beta-gallium sesquioxide, point defect O(i), C1-symmetric defect at the 3-fold O site, q = +1 by HSE06 at r2SCAN's lattice -> oxygen–oxygen bond distance in the defect centre 1.299 angstrom